At the DFT-PBEsol level, ScHfFe4 in F-43m shows an E_form of -0.35 eV per atom.

According to DFT-r2SCAN, NbTi3Ge4Si4 in C2 has an E_form of -0.44 eV per atom.

At the PBE+D3(BJ) level, Sb2Sr2CaFe2O8 in I4/mmm shows an E_form of -1.85 eV per atom.

According to PBEsol+D3, MgHgZnTe3 in Cm (remark: doubtful: it includes the strain energy of another functional's geometry) has an E_form of -0.34 eV per atom.